Simulation summary

Within HSE06 + SOC, p-type conduction in chalcopyrite zinc tin arsenide is found to have a Seebeck coefficient S at T = 300 K and doping concentration 1e+18 cm⁻³ of 425 μV K⁻¹, a Seebeck coefficient S at T = 300 K and doping concentration 1e+19 cm⁻³ of 235 μV K⁻¹, a Seebeck coefficient S at T = 300 K and doping concentration 1e+20 cm⁻³ of 92 μV K⁻¹ and a Seebeck coefficient S at T = 300 K and doping concentration 1e+21 cm⁻³ of 37 μV K⁻¹.
Within HSE06, p-type conduction in SmAsO4 (samarium arsenate) (I4_1/amd, No. 141) is found to have a Seebeck coefficient S at T = 900 K and doping concentration 1e+18 cm⁻³ of 875 μV K⁻¹, a Seebeck coefficient S at T = 900 K and doping concentration 1e+19 cm⁻³ of 677 μV K⁻¹, a Seebeck coefficient S at T = 900 K and doping concentration 1e+20 cm⁻³ of 478 μV K⁻¹ and a Seebeck coefficient S at T = 900 K and doping concentration 1e+21 cm⁻³ of 280 μV K⁻¹.